First-principles data

## short-circuited Mo(110)/Pca2_1-Hf0.5Zr0.5O2(001)/Mo(110) heterostructure, 8 cation planes thick, ordered alloy, bcc Mo strained to fit the film, single domain, polarization counted from cubic fluorite, with In in place of all the outermost cations and 1/2 O removed for each outermost cation at its top interface, polarized toward the top interface, at the interface that the polarization points toward
r²SCAN+rVV10 results
remark: not checked against measurements; an interface reacted
areal density of contacts from the film's O to the electrode's Mo: 11.4 per nm²
shortest length of contacts from the film's O to the electrode's Mo: 2.00 Å
mean length of contacts from the film's O to the electrode's Mo: 2.08 Å
areal density of contacts from the film's In to the electrode's Mo: 18.9 per nm²
shortest length of contacts from the film's In to the electrode's Mo: 2.77 Å
mean length of contacts from the film's In to the electrode's Mo: 2.99 Å